DFT results

compound  space group  functional  bulk modulus K [GPa]
Rh₄V₃Ta  I4/mmm, #139  GGA-PBEsol  257